Calculations on the initial uptake of tetraisopropoxohafnium with no inhibitor on native molybdenum oxide, modeled as amorphous MoO3 with 4.1 OH groups per nm², compared with amorphous SiO2 with 4.1 OH groups per nm² (precursor partial pressure 10 Pa) with transition-state theory on rev-vdW-DF2//r²SCAN+rVV10 (no better than guessing on published processes) (remark: this method missed its lab check on sticking probabilities; first steps on ideal surfaces, not a film's selectivity; one patch of a glass that a learned potential made; the slab has a lower form; this approach missed its lab check on selectivity; uptake on oxidised Mo may be too high) yield a log10 of the uptake rate on oxidised Mo over that on SiO2 (150 °C) of 0.0, a log10 of the uptake rate on oxidised Mo over that on SiO2 (250 °C) of 0.0 and a log10 of the uptake rate on oxidised Mo over that on SiO2 (350 °C) of 0.2.